| formula | system | theory | remark | log10[k(800 °C)/s⁻¹], starting from the adsorbed state | log10[k(1000 °C)/s⁻¹], starting from the adsorbed state |
|---|---|---|---|---|---|
| otherwise H-covered Si(001)-2×1 | reaction Si3H8(g) → Si2H5* + SiH3* (dissociative adsorption) at neighbouring atoms of two dimers in one row (bare Ge and bare Ge), 2.36 nm² cell | transition-state theory on r²SCAN+rVV10 | this method missed its lab check on barriers | 10.2 | 10.4 |